Simulation summary

When CrVO4-type indium orthophosphate [Cmcm] is calculated with r2SCAN meta-GGA, the net spin moment is 0.0 μB per atom.